DFT results

r2SCAN+rVV10 with HSE06 band edges run on Au(111) bonded to SrO(001) (rock salt type) finished: electron barrier = 3.16 eV